[PBEsol ΔSCF on HSE06 geometries] Al0.25Ga0.75N/GaN(0001) with the Al0.25Ga0.75N coherently strained to the substrate, N atom (bonded to 1 Al at 1.90 Å and 3 Ga at 1.95 to 1.96 Å; 3.2 Å from the defect's centre; 1.0 Å into the Al0.25Ga0.75N from the interface at the Ga face (0001) of GaN) at an N vacancy (charge 0; spin moment 1 μB; 1.0 Å into the Al0.25Ga0.75N from the interface at the Ga face (0001) of GaN) in a stack (remark: atoms' shifts narrowly missed their lab check; one small model of the interface; the alloy is an ordered stand-in; the mean of any spin-split line): N 1s chemical shift relative to the same atom in the absence of the defect = -0.15 eV
[HSE06] hexagonal La2O3 (P-3m1, no. 164), Ni_La, net spin 2 μB at charge -1 and 1 μB at charge -2, in a metastable form at charge -1 (remark: it has rearranged away from the named sites; the host also self-traps holes; such barriers missed their lab check, and real ones can be far lower): classical barrier to hole trapping by the defect in charge state -2, from configuration-coordinate curves = 1.06 eV, nonradiative hole capture barrier in the Marcus approximation, charge state -2 before capture = 0.92 eV
[r²SCAN] Ti-for-Si substitution at the commensurate tetragonal MoSi2(110)/β-Si3N4(0001) interface, one solute atom per 0.53 nm², matched at 3:1 surface cells, rotated by 29.9°, Si3N4 strained by 3.1% and 2.8% (remark: not checked against measurements; an idealized interface, with no sites tried inside the Si3N4; may not be fully relaxed; the fracture surfaces are metastable): free-surface segregation energy from a substitutional site in bulk MoSi2 (negative if bound), solute on the MoSi2 fracture surface = -1.20 eV
[HSE06 ΔSCF on r2SCAN+rVV10 geometries] fluorinated wurtzite ZnO(10-10), with 11.9 F per nm², Cl atom (bonded to 2 Zn of the surface) of reacted ZrCl4 (split into Cl3F2Zr (with F2 from the slab, on O and Zn) and Cl (on Zn)), coverage 0.75 per nm² (remark: not checked against measurements; the surface is metastable, as it has a lower form; other products may be lower): Cl 2p3/2 XPS chemical shift referenced to the Cl atom bonded to Zr in the free ZrCl4 molecule = -0.17 eV
[r2SCAN+rVV10] ordered Ga0.5Al0.5Sb (P-4m2, no. 115), K_Al, an ordered alloy (remark: this charge state isn't settled): nearest-neighbor K-Sb distance (charge state 0) = 2.99 Å, off-centre displacement of the K atom at charge 0 = 1.34 Å
[HSE06 (relaxed in HSE06)] H interstitial in amorphous In-Ga-Mg-O (In:Ga:Mg = 1:1:1) (remark: a learned potential made the glass; probably too shallow; leaves out levels buried in the valence band): standard deviation over sites of the occupied Kohn-Sham level of H, charge -1 = 0.24 eV
[r2SCAN+rVV10 on rev-vdW-DF2 geometries] bare Nb(110) surface, ordered monolayer of the thiol C6H6S (R-SH → RS* + ½ H2, R = phenyl) (remark: not checked against measurements; a small difference, which magnifies errors): reaction energy per additional molecule as coverage goes from 4.34 to 5.21 nm⁻² (negative if favourable) = -1.9 eV
[RPBE//r2SCAN+rVV10] bare Cu(111), reaction Cl* + AlMe2* → AlMe2Cl (ligand's removal by a reducing agent's fragment; following AlMe2Cl → AlMe2* + Cl*; the grafted Al is bonded to three Cu of the surface), 0.88 nm² cell (remark: not checked against measurements; no saddle was found): max(Ej − Ei) over all states i and later states j of the reaction path, including the desorbed state = 0.00 eV
[transition-state theory on r2SCAN+rVV10 with RPBE's prefactor] single Zr adatom at a close-packed step of Ni(100) (remark: this method missed its lab check on barriers; the adatom is metastable, as it's lower once it enters or rearranges the surface): periphery-diffusion hopping rate per path along the foot of the step at 25 °C = 3.6e+07 s⁻¹, periphery-diffusion hopping rate per path along the foot of the step at 100 °C = 3.3e+08 s⁻¹, periphery-diffusion hopping rate per path along the foot of the step at 250 °C = 4.2e+09 s⁻¹, periphery-diffusion hopping rate per path along the foot of the step at 400 °C = 1.7e+10 s⁻¹
[ωB97M-V/C-PCM//B3LYP-D4] H3O⁺-assisted cleavage of the Si–N bond of Si(NH2)3-NH2 (a Si3N4 model cluster) by H3PO4 in water, 3 further explicit waters, etchant at 1 mol/L, its parts already together, associative path (remark: this method missed its lab check; ωB97M-V's Si-N barriers are far below those from measured etch rates): Gibbs free energy of activation ΔG‡ at 25 °C for the greatest climb from the reactants or any previously reached minimum = 72.6 kJ mol⁻¹, log10 of the Eyring rate constant per bond (s⁻¹) at 25 °C and 1 M preassociated etchant = 0.1
[ωB97M-V//PBE0-D3(BJ)] gas-phase reaction Hf(OMe)3(OEt) → Hf(OH)(OMe)3 + C2H4 (remark: not checked against measurements): reaction Gibbs free energy at 298 K and 1 bar = 10 kJ mol⁻¹, reaction Gibbs free energy at 500 K and 1 bar = -26 kJ mol⁻¹
[ωB97M-V//ωB97X-D3(BJ)] gaseous In(allyl)Me2, name: (allyl)dimethylindium: contribution of indium 5p atomic orbitals to the molecular orbital holding the excess electron in the relaxed anion = 51 %, contribution of indium 5s atomic orbitals to the molecular orbital holding the excess electron in the relaxed anion = 18 %, contribution of carbon 2p atomic orbitals to the molecular orbital holding the excess electron in the relaxed anion = 15 %, contribution of hydrogen 1s atomic orbitals to the molecular orbital holding the excess electron in the relaxed anion = 5 %, excess-electron MO fraction outside the free atoms' occupied AO shells (optimized anion) = 7 %, root-mean-square orbital radius r_rms of the excess electron (relaxed anion) = 2.4 Å
[HSE06] Cl at an interstitial site in amorphous In-Ga oxide (In:Ga = 2:1 at. ratio), Fermi level at the conduction band minimum, against ½Cl2 (remark: a learned potential made the glass; not checked against measurements): standard deviation of the defect formation energy across sites (q = -1) = 0.33 eV
[r²SCAN] W diffusion along the Σ13 (431)[-111] symmetric tilt grain boundary in bcc Mo (remark: this method missed its lab check): E_seg relative to the most stable bulk Mo site (negative = bound) = 0.01 eV
[rev-vdW-DF2] elementary step CH3CH2I* → C2H5* + I* on PF3-covered Ir(111) with 2.9 preadsorbed PF3 per nm², 1.03 nm² cell (remark: this method missed its lab check on clean surfaces' barriers): energy barrier for the surface reaction from the adsorbed initial state = 0.65 eV, reverse activation barrier from the separately adsorbed products = 1.83 eV, difference in gas-referenced transition-state energy between the covered and clean surfaces (covered − clean) = 0.37 eV
[r2SCAN+rVV10] B-for-Zn substitution at the (21-30) 180° domain wall of wurtzite-structure ZnO, an IDB* with a kink every 2½ cells, whose step moves those kinks, charge +1, one defect per 89 Å² of wall (remark: not checked against measurements; uncorrected for its images' field, which can attract the wall): defect-to-DW binding energy (positive means attraction) = 0.193 eV, magnitude of the defect energy difference between the two domains = 0.000 eV